{"formula": "orthorhombic Ni13Sc4C4", "sg": "#65", "xc": "r²SCAN", "mean Bader charge (Sc) [e]": 1.65, "mean Bader charge (Ni) [e]": -0.21, "mean Bader charge (C) [e]": -0.97}
{"formula": "monoclinic Mn2Sr2BaSi4O14", "sg": "#5", "xc": "r²SCAN+U", "electron mass (along c) [m_e]": 3.1, "electron mass (along b) [m_e]": 8.5}
{"formula": "orthorhombic Ti4ScN6", "sg": "#63", "xc": "r²SCAN", "remark": "metallic, and in good metals electrons carry most of the heat", "bulk over shear modulus": 1.56, "longitudinal sound speed [km/s]": 9.74, "transverse sound speed [km/s]": 5.73, "mean sound speed [km/s]": 6.35, "Debye temperature [K]": 875, "minimum lattice thermal conductivity [W/(m K)]": 2.5}
{"formula": "monoclinic CrLiP2O7", "sg": "#5", "xc": "HSE06", "computed least direct gap [eV]": 5.07}